We ran WC on Cu6FePd5 (001) [Immm, No. 71] (17.2 Å slab) and found that its net magnetization is 0.32 μ_B/atom. When Cu2Hf (110) [I4/mmm, No. 139] (9.2 Å slab) is calculated with LDA, the calculated energy band gap is 0.00 eV. When Sb substituting for Al in Ti4AlN3 [P63/mmc] (25% Sb) is calculated with PBEsol+DMFT, the largest local d moment surviving at long times in the paramagnet is 0.226 μB and the maximum instantaneous local moment of a d shell is 1.587 μB. When CSi6Sn (010) [Cm, No. 8] (5.5 Å slab) is calculated with HSE, the CBM depth below vacuum is 4.74 eV. We ran r²SCAN on CTaZr [C2/m, No. 12] and found that its minimum distance between any two atoms is 2.162 Å. When an iron dopant on a silicon site (Fe_Si) in Ir2Si [Pnma, No. 62] (1/8 substitution) is calculated with PBEsol+DMFT, the largest local d moment surviving at long times in the paramagnet is 2.584 μB and the maximum instantaneous local moment of a d shell is 2.815 μB. When ordered Hg0.4Zn0.6Se [Imm2, No. 44] is calculated with HISS, the calculated energy band gap is 1.49 eV. We ran LDA on GeO [Imm2, No. 44] (remark: doubtful: it includes the strain energy of another functional's geometry) and found that its E_f is -1.31 eV per atom. In experiments on GeO (phase not stated), the formation enthalpy is -261.9 kJ/mol, or -1.357 eV/atom (298.15 K, brown form). When a neutral La vacancy (14-fold site) in Mg3La4 [Cmmm] (28-atom cell) is calculated with r²SCAN+SOC, the average DOS within approximately ±0.4 eV of the Fermi level is 1.238 states/eV per atom. When NZnZr2 (001) [Cmcm, No. 63] (6.6 Å slab) is calculated with GGA-PBEsol, the average DOS within approximately ±0.2 eV of the Fermi level is 0.652 states/eV per atom. We ran PBEsol+DMFT on the (11-20) surface of CrN2 [P-6m2] (6.7 Å film) and found that its largest local d moment surviving at long times in the paramagnet is 2.878 μB and its maximum instantaneous local moment of a d shell is 3.213 μB. We ran r²SCAN on neutral interstitial argon (Ar_i) in CS4Sc8 [R-3m, No. 166] (simulation box of 26 atoms) and found that its average DOS within approximately ±0.4 eV of the Fermi level is 0.523 states/eV per atom. We ran HSE12s on a neutral tungsten antisite on the germanium site (W_Ge) in CoGe2Si2W [P4/mmm, No. 123] (simulation box of 24 atoms) and found that its average DOS within approximately ±0.4 eV of the Fermi level is 0.213 states/eV per atom. We ran WC on a phosphorus dopant on an oxygen site (P_O) in cassiterite (O2Sn) (6.25% P-doped) and found that its calculated E_gap (HOMO-LUMO) is 0.000 eV. We ran v2-sregTM on the (100) surface of Nb2Ti3C5 [C2/m] (17.8 Å film) and found that its vacuum work function is 3.99 eV. We ran rev-vdW-DF2 on MgZn3Pt6Si2 [R3m] (remark: doubtful: it includes the strain energy of another functional's geometry) and found that its E_f is -0.46 eV per atom. When Ge substituting for Hg in Cu2HgSnTe4 [I-42m] (1 in 4) is calculated with HSE (remark: doubtful: it includes the strain energy of another functional's geometry), the substitutional energy is 1.28 eV. When a sulfur dopant on a nitrogen site (S_N) (next to 1 Hf and 5 Ti) in ordered Hf0.5Ti2.5N2 [P-1, No. 2] (1/12 substitution) is calculated with HSE, the substitutional energy is 2.47 eV. We ran r²SCAN on ordered Sc4Al0.5In0.5BiN2 [Imm2, No. 44] and found that its average distance d_avg from Al to the 12 nearest atoms is 3.194 Å. When SrCaNi3 [P3m1] is calculated with HSE (remark: doubtful: it includes the strain energy of another functional's geometry), the E_f is -0.02 eV per atom. When a sulfur dopant on a nitrogen site (S_N) (site 1 of 4) in CHf4N4Zr [I4mm, No. 107] (1/20 substitution) is calculated with GGA-PBEsol, the substitutional energy is 2.53 eV. When neutral interstitial hydrogen (H_i) in Ba2NiPt [R3m, No. 160] (28-atom cell, chemical potentials of the pure elements) is calculated with r²SCAN+rVV10 (remark: doubtful: it includes the strain energy of another functional's geometry), the defect formation enthalpy ΔHf is -0.56 eV. We ran BLYP on C substituting for N in La2PtN2 [I4/mmm] (1 in 10) (remark: doubtful: it includes the strain energy of another functional's geometry) and found that its substitutional energy is 2.43 eV. When As2Au3Ba6P [Immm, No. 71] is calculated with r²SCAN, the GH is 22.90 GPa, the modulus of elasticity (Hill average) is 57.70 GPa, the E_mix (ref. Ba2AuP and Ba2AuAs, both Fm-3m) is -0.104 meV per atom, the Poisson's ratio from the Hill-averaged bulk and shear moduli is 0.260, the polycrystalline longitudinal sound velocity is 3.164 km/s and the isotropic aggregate VS is 1.802 km/s.